Relaxed structures from a DFT study of Au on In's site in InAl3As4 (P-43m)

They can include metastable forms and reference structures, such as a clean host or a free molecule. Learned potentials proposed many of the starting structures, and made any amorphous part.

A periodic cell (Al18As24AuIn5), relaxed in r2SCAN:
48
Lattice="-5.7807 -5.7807 5.7807 -5.7807 5.7807 5.7807 -5.7807 0 -11.5614" pbc="T T T"
As -7.352 1.544 -7.26
Al -8.701 -2.989 -5.789
In -5.844 -0.008 -5.799
Al -8.694 3.009 -5.775
As -10.037 -4.456 -4.252
As -13.022 -1.559 -4.317
As -7.334 -1.544 -4.296
As -10.069 1.565 -4.301
Al -14.359 0.021 -2.971
Al -2.955 -0.027 -2.965
Al -11.559 -2.984 -2.92
Al -8.69 0.014 -2.925
Al -5.765 2.881 -2.889
Al -11.551 2.998 -2.924
As -10.05 -1.539 -1.554
As -13.021 1.534 -1.558
As -7.247 -4.281 -1.467
As -4.314 -1.487 -1.528
As -7.29 1.487 -1.513
As -10.045 4.288 -1.473
Al -8.671 -2.893 -0.002
In -11.535 -0.003 -0.039
In -5.8 -0.005 0.03
Al -8.669 2.868 -0.002
As -10.094 -4.282 1.463
As -13.024 -1.482 1.521
As -7.288 -1.538 1.547
As -1.532 -1.306 1.53
As -10.05 1.488 1.511
As -7.293 4.293 1.465
As -4.321 1.534 1.551
Al -5.781 -2.986 2.914
Al -8.649 0.014 2.92
Al -11.578 2.88 2.883
Al -5.79 2.999 2.916
Al -14.385 -0.026 2.96
Al -2.98 0.026 2.965
As -7.308 -4.457 4.25
As -4.314 -1.563 4.308
As -10.004 -1.547 4.287
As -7.27 1.566 4.295
Al -8.64 -2.987 5.783
In -11.493 -0.007 5.787
In -5.777 0.016 5.775
Al -8.643 3.008 5.771
As -9.987 1.543 7.256
As -10.025 -1.312 10.025
Au -11.559 0 11.556

A periodic cell (Al18As24AuIn5, atomic moments summing to 1.1 μB), relaxed in r2SCAN:
48
Lattice="-5.7807 -5.7807 5.7807 -5.7807 5.7807 5.7807 -5.7807 0 -11.5614" pbc="T T T"
As -7.289 1.508 -7.276
Al -8.677 -2.91 -5.814
In -5.777 -0.006 -5.781
Al -8.664 2.928 -5.793
As -10.089 -4.338 -4.353
As -13.047 -1.499 -4.293
As -7.307 -1.514 -4.293
As -10.055 1.537 -4.293
Al -11.578 -2.931 -2.93
Al -5.792 -2.893 -2.905
Al -14.413 0.016 -2.922
Al -8.678 0.012 -2.909
Al -2.887 -0.015 -2.867
Al -11.562 2.953 -2.935
As -7.298 -4.279 -1.522
As -10.052 -1.531 -1.543
As -4.3 -1.508 -1.507
As -15.785 -1.417 -1.51
As -13.041 1.531 -1.543
As -7.284 1.497 -1.499
As -10.046 4.283 -1.511
Al -8.67 -2.892 -0.002
In -11.553 -0.002 -0.038
In -5.783 -0.004 0.027
Al -8.668 2.891 -0.002
As -10.044 -4.278 1.516
As -13.038 -1.503 1.498
As -7.286 -1.529 1.536
As -1.55 -1.407 1.502
As -10.055 1.497 1.495
As -4.302 1.529 1.536
As -7.289 4.289 1.504
Al -11.551 -2.892 2.898
Al -5.765 -2.932 2.926
Al -14.453 -0.017 2.861
Al -8.661 0.012 2.904
Al -2.927 0.019 2.917
Al -5.779 2.952 2.928
As -10.033 -1.516 4.284
As -4.289 -1.504 4.285
As -7.285 1.538 4.29
As -7.259 -4.336 4.353
Al -8.666 -2.906 5.811
In -11.558 -0.004 5.771
In -5.777 0.018 5.775
Al -8.674 2.93 5.79
Au -5.775 5.644 5.769
As -10.05 1.508 7.275

A periodic cell (Al18As24AuIn5, charge +2), relaxed in r2SCAN:
48
Lattice="-5.7807 -5.7807 5.7807 -5.7807 5.7807 5.7807 -5.7807 0 -11.5614" pbc="T T T"
As -7.309 1.521 -7.261
Al -8.664 -2.919 -5.854
In -5.793 -0.016 -5.77
Al -8.644 2.95 -5.756
As -10.071 -4.388 -4.359
As -7.33 -1.533 -4.304
As -10.055 1.554 -4.306
Al -11.604 -2.952 -2.932
Al -2.93 -0.075 -2.899
Al -8.682 0.004 -2.921
Al -5.766 2.871 -2.874
Al -11.525 2.984 -2.949
As -10.046 -1.556 -1.567
As -13.025 1.55 -1.582
As -7.304 -4.281 -1.536
As -4.343 -1.507 -1.515
As -15.744 -1.336 -1.524
As -7.288 1.486 -1.503
As -10.047 4.288 -1.494
In -11.536 0.003 -0.069
Al -8.67 -2.908 -0.006
In -5.802 -0.001 0.047
Al -8.671 2.868 -0.008
As -10.043 -4.281 1.519
As -12.997 -1.498 1.496
As -1.597 -1.323 1.505
As -10.05 1.485 1.493
As -7.296 4.296 1.476
As -7.289 -1.555 1.554
As -4.324 1.549 1.567
Al -5.745 -2.958 2.924
Al -14.416 -0.079 2.884
Al -8.659 0.002 2.908
Al -11.581 2.872 2.856
Al -5.826 2.982 2.928
Al -2.985 0.052 2.973
As -10.016 -1.535 4.284
As -4.314 -1.518 4.296
As -7.292 1.556 4.293
As -7.284 -4.393 4.361
In -11.545 -0.013 5.75
Al -8.684 -2.915 5.842
In -5.78 0.036 5.769
Al -8.695 2.953 5.75
Au -5.776 5.605 5.763
As -7.247 -1.513 7.248
As -10.037 1.52 7.254
Al -8.576 0.048 8.573

A periodic cell (Al18As24AuIn5, charge +2, atomic moments summing to 1.1 μB), relaxed in r2SCAN:
48
Lattice="-5.7807 -5.7807 5.7807 -5.7807 5.7807 5.7807 -5.7807 0 -11.5614" pbc="T T T"
As -7.322 1.538 -7.253
Al -8.663 -2.921 -5.834
In -5.811 -0.012 -5.776
Al -8.671 2.953 -5.728
As -10.048 -4.379 -4.278
As -13.05 -1.516 -4.289
As -7.321 -1.539 -4.289
As -10.051 1.526 -4.288
Al -11.598 -2.923 -2.896
Al -2.945 -0.057 -2.938
Al -8.671 -0.004 -2.907
Al -5.769 2.869 -2.879
Al -11.495 2.953 -2.914
As -13.024 1.54 -1.558
As -7.276 -4.279 -1.503
As -10.037 -1.545 -1.546
As -4.325 -1.493 -1.517
As -15.831 -1.385 -1.501
As -7.289 1.489 -1.507
As -10.043 4.291 -1.477
Al -8.67 -2.91 -0.002
In -11.527 -0.005 -0.045
In -5.808 -0.005 0.035
Al -8.668 2.867 -0.004
As -10.066 -4.281 1.496
As -13.011 -1.487 1.509
As -7.296 -1.544 1.539
As -1.515 -1.385 1.5
As -10.047 1.492 1.504
As -7.295 4.298 1.468
As -4.318 1.54 1.554
Al -5.745 -2.928 2.89
Al -14.394 -0.057 2.931
Al -8.667 -0.007 2.9
Al -2.944 0.059 2.942
Al -11.575 2.869 2.871
Al -5.847 2.955 2.905
As -7.3 -4.381 4.281
As -10.017 -1.544 4.277
As -4.289 -1.524 4.281
As -7.288 1.525 4.283
Al -8.666 2.951 5.723
Au -5.78 -5.755 5.781
Al -8.676 -2.92 5.829
In -11.521 -0.012 5.761
In -5.777 0.022 5.775
As -10.019 1.536 7.252
Al -8.614 0.056 8.614

A periodic cell (Al18As24AuIn5, charge +4), relaxed in r2SCAN:
48
Lattice="-5.7807 -5.7807 5.7807 -5.7807 5.7807 5.7807 -5.7807 0 -11.5614" pbc="T T T"
As -7.312 1.531 -7.262
Al -8.64 -2.872 -5.859
In -5.793 -0.012 -5.777
Al -8.659 2.908 -5.705
As -10.039 -4.357 -4.32
As -13.063 -1.492 -4.269
As -7.309 -1.525 -4.291
As -10.043 1.501 -4.274
Al -11.617 -2.905 -2.893
Al -2.951 -0.079 -2.931
Al -8.66 -0.03 -2.891
Al -14.414 0.067 -2.924
Al -11.469 2.941 -2.923
Al -5.767 2.855 -2.876
As -13.027 1.559 -1.561
As -7.29 -4.279 -1.533
As -10.027 -1.56 -1.542
As -4.336 -1.499 -1.514
As -7.295 1.496 -1.506
As -10.044 4.295 -1.487
As -15.852 -1.414 -1.449
In -11.535 -0.015 -0.068
Al -8.667 -2.934 -0.007
In -5.805 -0.011 0.042
Al -8.668 2.876 -0.013
As -1.514 -1.426 1.447
As -10.052 -4.278 1.51
As -7.3 -1.556 1.521
As -13.001 -1.495 1.495
As -10.036 1.501 1.493
As -7.299 4.305 1.467
As -4.321 1.56 1.556
Al -5.735 -2.909 2.881
Al -14.389 -0.087 2.913
Al -8.677 -0.038 2.871
Al -2.929 0.066 2.914
Al -11.579 2.856 2.854
Al -5.885 2.945 2.906
As -7.312 -4.357 4.318
As -10.03 -1.536 4.266
As -4.281 -1.503 4.256
As -7.306 1.5 4.262
In -11.536 -0.015 5.749
Al -8.689 2.903 5.697
Au -5.786 -5.728 5.782
In -5.78 0.016 5.769
Al -8.702 -2.872 5.852
As -10.042 1.524 7.258

A periodic cell (Al18As24AuIn5, charge -2), relaxed in r2SCAN:
48
Lattice="-5.7807 -5.7807 5.7807 -5.7807 5.7807 5.7807 -5.7807 0 -11.5614" pbc="T T T"
Al -8.624 -0.039 -8.703
As -10.04 -1.503 -7.286
As -7.28 1.512 -7.294
As -10.096 4.312 -7.243
Au -11.53 -5.762 -5.773
In -11.549 -0.014 -5.778
In -5.771 0.015 -5.796
Al -8.695 2.917 -5.824
Al -8.701 -2.909 -5.741
As -10.089 -4.294 -4.302
As -13.062 -1.499 -4.269
As -7.272 -1.485 -4.273
As -10.056 1.521 -4.275
As -13.003 4.323 -4.318
Al -11.529 -2.907 -2.917
Al -5.772 -2.866 -2.873
Al -8.67 0.019 -2.892
Al -2.841 0.054 -2.853
Al -11.605 2.915 -2.909
Al -14.48 -0.039 -2.849
As -7.277 -4.267 -1.49
As -10.055 -1.485 -1.495
As -4.242 -1.499 -1.5
As -13.078 1.51 -1.492
As -7.272 1.517 -1.497
As -10.047 4.279 -1.512
Al -8.661 -2.863 0.008
In -11.575 0.012 0.006
In -5.745 0.01 0.001
Al -8.662 2.913 0.007
As -10.048 -4.267 1.503
As -13.079 -1.495 1.509
As -7.267 -1.48 1.507
As -10.055 1.518 1.51
As -4.247 1.508 1.503
As -7.276 4.283 1.522
Al -11.556 -2.868 2.884
Al -5.801 -2.91 2.929
Al -8.656 0.02 2.903
Al -14.482 0.053 2.865
Al -5.724 2.911 2.916
As -7.228 -4.303 4.321
As -10.05 -1.49 4.282
As -7.27 1.52 4.288
Al -8.622 -2.912 5.749
In -11.547 0.015 5.804
Al -8.629 2.918 5.838
As -10.045 1.512 7.307

A periodic cell (Al18As24AuIn5, charge -1, atomic moments summing to 0.6 μB), relaxed in r2SCAN:
48
Lattice="-5.7807 -5.7807 5.7807 -5.7807 5.7807 5.7807 -5.7807 0 -11.5614" pbc="T T T"
As -7.324 1.52 -7.281
Al -8.709 -2.959 -5.763
In -5.818 -0.005 -5.803
Al -8.702 2.958 -5.804
As -10.068 -4.384 -4.274
As -7.311 -1.521 -4.287
As -10.07 1.54 -4.292
Al -11.548 -2.953 -2.92
Al -5.791 -2.89 -2.889
Al -14.42 -0.017 -2.917
Al -8.687 0.012 -2.912
Al -2.91 0.008 -2.918
Al -11.584 2.952 -2.921
As -7.266 -4.279 -1.479
As -10.058 -1.516 -1.528
As -4.286 -1.497 -1.519
As -13.057 1.517 -1.53
As -7.288 1.496 -1.508
As -10.053 4.277 -1.497
Al -8.673 -2.884 0
In -11.563 -0.001 -0.021
In -5.78 -0.003 0.014
Al -8.672 2.886 0
As -10.082 -4.28 1.477
As -13.059 -1.493 1.512
As -7.285 -1.514 1.525
As -1.501 -1.389 1.499
As -10.058 1.496 1.506
As -4.291 1.515 1.525
As -7.289 4.281 1.492
Al -5.799 -2.956 2.918
Al -11.558 -2.889 2.885
Al -14.436 0.008 2.914
Al -8.659 0.012 2.91
Al -2.925 -0.014 2.913
Al -5.761 2.951 2.916
As -7.283 -4.385 4.276
As -10.033 -1.525 4.282
As -4.297 -1.544 4.293
As -7.276 1.541 4.29
Au -5.777 -5.775 5.775
Al -8.638 -2.958 5.762
In -11.525 -0.003 5.793
In -5.78 -0.003 5.776
Al -8.644 2.96 5.8
As -7.264 -1.538 7.262
As -10.02 1.52 7.279
As -10.062 -1.396 10.056

A periodic cell (Al18As24AuIn5, charge +1, atomic moments summing to 0.6 μB), relaxed in r2SCAN:
48
Lattice="-5.7807 -5.7807 5.7807 -5.7807 5.7807 5.7807 -5.7807 0 -11.5614" pbc="T T T"
As -7.323 1.534 -7.253
Al -8.683 -2.947 -5.826
In -5.811 -0.011 -5.775
Al -8.669 2.98 -5.765
As -10.076 -4.41 -4.315
As -13.025 -1.526 -4.314
As -7.333 -1.539 -4.297
As -10.061 1.563 -4.3
Al -11.59 -2.956 -2.921
Al -8.686 0.011 -2.921
Al -2.929 -0.05 -2.917
Al -5.765 2.879 -2.877
Al -11.537 2.988 -2.926
As -10.048 -1.547 -1.559
As -13.024 1.54 -1.565
As -7.283 -4.281 -1.507
As -4.327 -1.496 -1.518
As -15.766 -1.332 -1.547
As -7.289 1.486 -1.506
As -10.045 4.29 -1.482
Al -8.671 -2.899 -0.002
In -11.534 -0.001 -0.05
In -5.802 -0.003 0.039
Al -8.668 2.872 -0.002
As -10.06 -4.281 1.503
As -13.012 -1.49 1.51
As -1.571 -1.323 1.539
As -10.049 1.488 1.502
As -7.292 4.298 1.474
As -7.289 -1.546 1.553
As -4.32 1.539 1.559
Al -5.752 -2.958 2.916
Al -14.412 -0.05 2.912
Al -8.652 0.012 2.915
Al -11.579 2.876 2.87
Al -5.806 2.988 2.917
Al -2.981 0.048 2.978
As -7.274 -4.41 4.316
As -10.004 -1.542 4.287
As -4.312 -1.53 4.305
As -7.279 1.564 4.296
Al -8.659 -2.945 5.821
In -11.522 -0.009 5.763
In -5.777 0.034 5.775
Al -8.668 2.981 5.762
Au -5.775 5.624 5.772
As -10.017 1.532 7.252
Al -8.576 0.043 8.577

A periodic cell (Al18As24AuIn5, charge +1, atomic moments summing to 1.7 μB), relaxed in r2SCAN:
48
Lattice="-5.7807 -5.7807 5.7807 -5.7807 5.7807 5.7807 -5.7807 0 -11.5614" pbc="T T T"
Al -8.667 0.034 -8.671
As -7.294 1.521 -7.268
Al -8.667 -2.887 -5.819
In -5.781 -0.003 -5.772
Al -8.675 2.905 -5.746
As -10.079 -4.299 -4.307
As -7.298 -1.518 -4.283
As -10.048 1.496 -4.276
Al -11.593 -2.891 -2.896
Al -8.662 -0.007 -2.891
Al -2.893 -0.025 -2.89
Al -11.519 2.906 -2.905
Al -5.776 2.881 -2.885
As -7.293 -4.277 -1.521
As -10.045 -1.527 -1.526
As -4.294 -1.502 -1.51
As -13.052 1.525 -1.528
As -7.283 1.5 -1.5
As -10.05 4.285 -1.499
Al -8.668 -2.902 -0.003
In -11.547 -0.004 -0.027
In -5.787 -0.003 0.016
Al -8.669 2.887 -0.004
As -10.046 -4.276 1.514
As -13.042 -1.498 1.501
As -7.29 -1.524 1.517
As -1.484 -1.473 1.478
As -10.054 1.502 1.495
As -4.29 1.526 1.527
As -7.288 4.289 1.49
Al -5.749 -2.892 2.889
Al -14.445 -0.025 2.882
Al -8.677 -0.008 2.884
Al -11.566 2.882 2.876
Al -5.826 2.908 2.899
As -7.262 -4.3 4.303
As -10.038 -1.525 4.273
As -4.266 -1.494 4.261
As -7.294 1.497 4.272
Al -8.665 2.904 5.743
Au -5.78 -5.771 5.782
Al -8.67 -2.888 5.815
In -11.552 -0.006 5.759
In -5.778 0.009 5.775
As -7.292 -1.488 7.294
As -10.05 1.518 7.265
Al -8.673 0.036 8.666
As -10.081 -1.47 10.082

A periodic cell (Al18As24AuIn5, charge +3, atomic moments summing to 0.6 μB), relaxed in r2SCAN:
48
Lattice="-5.7807 -5.7807 5.7807 -5.7807 5.7807 5.7807 -5.7807 0 -11.5614" pbc="T T T"
As -7.307 1.525 -7.265
Al -8.647 -2.892 -5.859
In -5.792 -0.017 -5.772
Al -8.644 2.922 -5.726
As -10.049 -4.363 -4.334
As -13.05 -1.502 -4.288
As -7.319 -1.529 -4.297
As -10.046 1.523 -4.292
Al -11.609 -2.924 -2.911
Al -2.945 -0.08 -2.915
Al -8.671 -0.014 -2.904
Al -5.767 2.863 -2.873
Al -11.49 2.954 -2.935
As -10.037 -1.555 -1.551
As -13.026 1.553 -1.571
As -7.299 -4.279 -1.533
As -4.344 -1.504 -1.514
As -15.8 -1.39 -1.48
As -7.291 1.489 -1.504
As -10.044 4.291 -1.492
In -11.534 -0.004 -0.066
Al -8.671 -2.921 -0.006
In -5.804 -0.004 0.045
Al -8.669 2.869 -0.01
As -10.049 -4.28 1.516
As -7.296 -1.553 1.535
As -12.996 -1.497 1.497
As -1.549 -1.389 1.471
As -10.046 1.493 1.492
As -7.298 4.3 1.474
As -4.321 1.554 1.561
Al -5.741 -2.929 2.898
Al -14.399 -0.083 2.899
Al -8.67 -0.017 2.887
Al -2.951 0.06 2.936
Al -11.581 2.863 2.855
Al -5.86 2.955 2.916
As -7.306 -4.365 4.331
As -10.024 -1.533 4.275
As -4.294 -1.51 4.272
As -7.3 1.522 4.279
In -11.544 -0.015 5.748
Al -8.696 2.922 5.716
Al -8.698 -2.89 5.847
In -5.779 0.024 5.77
Au -5.781 5.757 5.774
As -10.04 1.522 7.256
Al -8.61 0.059 8.612

A periodic cell (Al36As48AuIn11), relaxed in r2SCAN:
96
Lattice="5.7807 11.5614 5.7807 5.7807 5.7807 -11.5614 -5.7807 11.5614 -5.7807" pbc="T T T"
As 1.529 18.682 -15.809
Al -0.006 14.556 -14.481
As 4.271 24.698 -13.069
As 1.519 15.843 -13.032
In 0.018 11.603 -11.598
Al 2.901 20.253 -11.552
In 5.778 23.19 -11.561
Al 2.9 14.442 -11.545
In 0.008 17.364 -11.548
As 4.293 10.011 -10.07
As -1.488 15.834 -10.057
As 4.277 15.844 -10.056
As 7.267 18.878 -10.072
As 4.28 21.665 -10.061
As 1.531 13.056 -10.039
As 1.52 18.869 -10.045
Al 5.791 8.593 -8.694
Al -0.013 8.699 -8.672
Al 2.907 11.519 -8.671
Al -2.843 11.594 -8.725
Al 5.772 14.448 -8.675
Al 0.026 14.461 -8.665
Al 8.62 17.337 -8.719
Al 2.896 17.35 -8.666
Al 5.779 20.264 -8.677
Al 2.89 23.158 -8.674
Al 2.833 5.822 -8.619
As 4.262 7.301 -7.262
As 7.289 10.043 -7.306
As 1.503 10.054 -7.27
As -1.488 13.083 -7.301
As 4.267 13.066 -7.295
As 1.51 15.859 -7.269
As 7.255 15.857 -7.3
As 10.037 18.705 -7.299
As 4.265 18.881 -7.303
As 1.497 21.646 -7.292
As 7.307 21.617 -7.286
As 4.273 24.69 -7.32
Al 2.885 2.92 -5.788
In -0.038 5.824 -5.76
Al 2.896 8.683 -5.756
Al -2.923 8.776 -5.786
In 0.009 11.583 -5.776
In 5.805 11.585 -5.792
Al -2.92 14.373 -5.771
Al 2.894 14.46 -5.776
Al 8.703 14.567 -5.778
In -0.013 17.363 -5.761
In 5.77 17.377 -5.787
Al 8.694 20.169 -5.798
Al 2.885 20.259 -5.79
As 1.522 7.279 -4.251
As -1.471 10.061 -4.263
As 4.293 10.081 -4.274
As 1.511 13.089 -4.263
As 7.315 13.128 -4.286
As -1.527 15.824 -4.276
As 4.27 15.867 -4.282
As 10.051 16.031 -4.258
As 1.492 18.907 -4.251
As 7.268 18.874 -4.263
As 4.301 21.64 -4.32
Al 2.888 5.739 -2.877
Al -2.901 5.8 -2.9
Al 0.017 8.664 -2.88
Al 5.783 8.681 -2.888
Al 2.894 11.572 -2.888
Al 0.005 14.474 -2.882
Al 5.771 14.479 -2.895
Al 2.881 17.377 -2.891
Al 0.001 20.343 -2.861
Al -2.831 11.532 -2.832
As 1.491 4.23 -1.49
As -1.505 7.289 -1.506
As 4.264 7.286 -1.515
As 1.509 10.065 -1.504
As -1.488 13.095 -1.489
As 4.256 13.102 -1.516
As 1.497 15.884 -1.499
As 7.242 15.86 -1.479
As 4.236 18.905 -1.504
As 1.515 21.803 -1.511
Au 0.001 0.027 -0.001
In -0.002 5.762 -0.002
Al 2.886 8.667 -0.008
In 0.002 11.568 0.002
In 5.77 11.596 -0.012
Al 2.879 14.482 -0.001
As 1.503 7.285 1.504
As 4.26 10.077 1.475
As 7.298 13.086 1.488
As 4.275 15.832 1.529
As 1.503 18.915 1.504
Al 2.897 5.797 2.898
Al 5.763 14.384 2.914

A periodic cell (Al36As48AuIn11, charge -2), relaxed in r2SCAN:
96
Lattice="5.7807 11.5614 5.7807 5.7807 5.7807 -11.5614 -5.7807 11.5614 -5.7807" pbc="T T T"
As 1.5 15.836 -13.083
Al 2.881 14.455 -11.572
In 0 17.349 -11.584
Al 2.895 20.237 -11.568
As 4.282 10.038 -10.061
As 1.511 13.064 -10.053
As -1.5 15.836 -10.067
As 4.285 15.832 -10.066
As 1.512 18.847 -10.056
As 4.279 21.622 -10.059
Al 5.824 8.632 -8.707
Al 2.898 11.54 -8.68
Al -0.01 14.437 -8.669
Al 5.796 14.458 -8.663
Al 2.895 17.329 -8.676
Al 0.001 20.227 -8.67
Al 5.794 20.236 -8.677
Al 2.888 23.118 -8.662
Al 5.735 26.048 -8.711
As 4.268 7.287 -7.312
As 1.497 10.055 -7.281
As 7.28 10.06 -7.284
As -1.531 13.068 -7.294
As 4.272 13.067 -7.295
As 1.501 15.831 -7.288
As 7.303 15.834 -7.279
As 4.278 18.846 -7.301
As 1.503 21.609 -7.276
As 7.291 21.616 -7.283
As 4.268 24.634 -7.289
Al 2.894 8.656 -5.79
In -0.022 11.568 -5.783
In 5.788 11.569 -5.776
Al 2.892 14.446 -5.78
In 0.004 17.348 -5.776
In 5.802 17.347 -5.783
Al 2.905 20.223 -5.774
Al 8.711 20.19 -5.821
In 5.778 23.122 -5.793
Al -2.927 14.411 -5.737
Al 8.713 14.488 -5.732
As 1.508 7.284 -4.271
As -1.521 10.055 -4.283
As 4.275 10.052 -4.281
As -4.315 13.026 -4.315
As 1.505 13.066 -4.27
As 7.29 13.067 -4.268
As -1.503 15.84 -4.283
As 4.288 15.829 -4.281
As 10.109 15.885 -4.328
As 1.513 18.846 -4.275
As 7.315 18.838 -4.273
As 4.291 21.614 -4.279
Al 2.881 5.76 -2.884
Al -0.011 8.675 -2.899
Al 2.886 11.549 -2.887
Al -2.932 11.593 -2.933
Al 5.79 14.444 -2.877
Al -0.007 14.457 -2.887
Al -2.874 17.34 -2.875
Al 2.9 17.337 -2.896
Al 8.712 17.281 -2.927
Al 5.792 20.213 -2.906
Al 0.048 20.266 -2.853
Al 2.856 23.062 -2.853
As 1.502 4.257 -1.5
As -1.513 7.283 -1.513
As 4.266 7.286 -1.511
As 1.497 10.051 -1.497
As -1.518 13.066 -1.518
As 4.262 13.066 -1.505
As 1.505 15.841 -1.504
As 7.287 15.833 -1.493
As -1.507 18.872 -1.508
As 4.273 18.853 -1.515
As 1.457 21.662 -1.459
Au 0.009 0.017 -0.003
In 0 5.771 -0.002
Al 2.899 8.677 0.015
In 0 11.588 -0.001
In 5.781 11.567 0.018
Al 8.656 14.432 0.01
Al 2.886 14.455 0.012
In 5.772 17.342 -0.007
In -0.001 17.365 -0.003
Al 2.851 20.267 -0.047
As 1.511 7.28 1.51
As 4.285 10.055 1.519
As 1.519 13.057 1.517
As 7.29 13.057 1.533
As 4.282 15.837 1.506
As 1.504 18.867 1.503
Al 2.938 11.591 2.936
Al 5.741 14.41 2.929
Al 2.876 17.338 2.874
As 4.318 13.026 4.316

A periodic cell (Al36As48AuIn11, charge -1, atomic moments summing to 0.6 μB), relaxed in r2SCAN:
96
Lattice="5.7807 11.5614 5.7807 5.7807 5.7807 -11.5614 -5.7807 11.5614 -5.7807" pbc="T T T"
As 1.483 18.733 -15.829
Al -0.02 14.513 -14.487
As 1.509 15.832 -13.055
In 5.777 11.541 -11.564
Al 2.889 14.443 -11.557
In 0 17.35 -11.567
Al 2.895 20.236 -11.56
As 4.28 10.02 -10.067
As -1.497 15.828 -10.063
As 4.28 15.831 -10.059
As 1.513 18.85 -10.05
As 4.281 21.633 -10.064
As 1.517 13.054 -10.048
Al 5.8 8.614 -8.698
Al 2.898 11.524 -8.676
Al 0.004 14.442 -8.667
Al 5.785 14.447 -8.668
Al 2.893 17.332 -8.67
Al 0 20.227 -8.666
Al 5.785 20.24 -8.678
Al 2.891 23.128 -8.672
As 4.261 7.293 -7.284
As 1.496 10.048 -7.276
As 7.283 10.046 -7.294
As -1.514 13.067 -7.299
As 4.268 13.059 -7.297
As 1.503 15.836 -7.278
As 7.282 15.841 -7.289
As 10.053 18.759 -7.272
As 4.271 18.854 -7.3
As 1.501 21.622 -7.283
As 7.291 21.617 -7.288
As 4.27 24.657 -7.31
Al 2.891 8.667 -5.769
In -0.01 11.569 -5.78
In 5.799 11.574 -5.783
Al -2.934 14.378 -5.754
Al 2.893 14.445 -5.779
Al 8.717 14.526 -5.758
In -0.007 17.344 -5.766
In 5.787 17.354 -5.784
Al 2.893 20.231 -5.78
Al 8.695 20.181 -5.817
In 5.784 23.139 -5.809
As 1.512 7.274 -4.26
As -1.499 10.05 -4.276
As 4.286 10.062 -4.276
As 1.509 13.069 -4.267
As 7.31 13.095 -4.28
As -1.523 15.817 -4.28
As 4.279 15.839 -4.281
As 10.084 15.962 -4.282
As 1.501 18.862 -4.262
As 7.289 18.854 -4.272
As 4.294 21.621 -4.303
Al 2.883 5.742 -2.88
Al 0 8.665 -2.891
Al -2.881 11.551 -2.879
Al 2.89 11.553 -2.885
Al -0.001 14.455 -2.884
Al 5.782 14.453 -2.888
Al -2.881 17.343 -2.88
Al 2.891 17.346 -2.892
Al 8.657 17.337 -2.88
Al 5.777 20.23 -2.901
Al 0.034 20.297 -2.855
Al 2.894 23.098 -2.9
As 1.492 4.235 -1.496
As -1.511 7.281 -1.509
As 4.263 7.277 -1.511
As 1.502 10.049 -1.5
As -1.504 13.072 -1.503
As 4.263 13.074 -1.51
As 7.267 15.839 -1.488
As 1.499 15.852 -1.5
As -1.506 18.886 -1.511
As 4.258 18.867 -1.511
As 1.496 21.716 -1.484
Au 0.001 0.017 -0.018
Al 2.894 8.667 0.006
In 0 11.57 0
In 5.777 11.572 0.008
Al 8.66 14.447 0.001
Al 2.884 14.459 0.005
In -0.001 17.38 -0.001
In 5.758 17.355 0.004
Al 2.858 20.289 -0.033
As 1.505 7.276 1.505
As 4.275 10.057 1.503
As 1.501 13.07 1.5
As 7.29 13.067 1.514
As 4.278 15.83 1.514
As 1.508 18.882 1.502
Al 2.889 11.569 2.887
Al 5.743 14.39 2.924
Al 2.879 17.343 2.877

A periodic cell (Al36As48AuIn11, charge +1, atomic moments summing to 0.6 μB), relaxed in r2SCAN:
96
Lattice="5.7807 11.5614 5.7807 5.7807 5.7807 -11.5614 -5.7807 11.5614 -5.7807" pbc="T T T"
Al 0.026 14.53 -14.468
Al 2.894 11.584 -14.445
As 4.276 13.093 -13.064
As 4.289 18.889 -13.05
As 4.257 24.669 -13.081
As 1.516 15.856 -13.03
Au 5.759 5.945 -11.579
In -0.005 11.619 -11.57
Al 2.888 20.261 -11.556
In 5.775 23.184 -11.563
Al 2.901 14.464 -11.538
In 0.005 17.377 -11.55
As 4.289 10.049 -10.072
As 7.284 13.093 -10.054
As -1.498 15.858 -10.052
As 4.276 15.87 -10.051
As 7.271 18.908 -10.067
As 4.274 21.667 -10.064
As 1.516 13.081 -10.04
As 1.509 18.882 -10.046
As 7.293 24.668 -10.045
Al 2.872 5.848 -8.665
Al 5.767 8.636 -8.696
Al -0.011 8.718 -8.663
Al -2.884 11.631 -8.684
Al 2.9 11.555 -8.673
Al 8.657 11.573 -8.683
Al 0.015 14.485 -8.665
Al 5.768 14.471 -8.674
Al 2.888 17.371 -8.663
Al 8.624 17.37 -8.714
Al 5.77 20.279 -8.671
Al 2.891 23.169 -8.684
As 4.268 7.314 -7.274
As 1.508 10.077 -7.278
As 7.28 10.054 -7.308
As -1.491 13.096 -7.29
As 4.264 13.09 -7.292
As 1.501 15.878 -7.267
As 7.26 15.881 -7.299
As 10.032 18.78 -7.302
As 4.255 18.902 -7.29
As 7.288 21.639 -7.274
As 1.497 21.67 -7.293
As 4.273 24.692 -7.313
Al 2.895 2.937 -5.789
In -0.011 5.836 -5.78
Al 2.894 8.702 -5.765
In 0.014 11.598 -5.774
In 5.794 11.597 -5.802
Al -2.911 14.419 -5.789
Al 2.888 14.485 -5.774
Al 8.69 14.541 -5.814
In -0.017 17.383 -5.76
In 5.763 17.391 -5.791
Al 8.673 20.224 -5.783
Al 2.869 20.281 -5.783
Al -2.906 8.747 -5.747
As 1.522 7.299 -4.262
As -1.467 10.077 -4.262
As 4.291 10.096 -4.279
As 1.515 13.102 -4.266
As 7.309 13.133 -4.294
As -1.524 15.838 -4.278
As 4.265 15.889 -4.28
As 10.107 15.97 -4.305
As 7.266 18.888 -4.272
As 4.264 21.655 -4.28
As -4.245 12.947 -4.249
As 1.487 18.918 -4.242
Al -0.002 2.881 -2.879
Al 2.89 5.775 -2.877
Al 0.022 8.682 -2.877
Al 5.783 8.704 -2.889
Al 2.896 11.588 -2.888
Al 0.004 14.481 -2.886
Al 5.771 14.497 -2.908
Al 2.876 17.387 -2.88
Al -0.037 20.325 -2.861
Al -2.835 11.543 -2.834
As 1.493 4.268 -1.488
As 4.27 7.309 -1.511
As 1.51 10.086 -1.501
As 4.268 13.117 -1.519
As 1.497 15.885 -1.499
As 7.275 15.871 -1.513
As 4.247 18.911 -1.501
As 1.475 21.753 -1.445
In -0.001 5.801 0
Al 2.887 8.69 -0.006
In 0.005 11.591 0.007
In 5.769 11.61 -0.012
Al 2.89 14.496 -0.003
As 4.26 10.101 1.486
As 7.286 13.108 1.492
As 4.288 15.856 1.514
